compound; space group; theory; phonon mean free path at which the normalized cumulative κL reaches 0.5 (BTE with r2SCAN, T = 300 K) [nm]; fractional four-phonon contribution to the inverse lifetime of heat-carrying phonons at room temperature from Boltzmann transport theory at the r2SCAN level [%]
Sr9Sn3N2; P-3m1; r²SCAN; 6.4; 16.2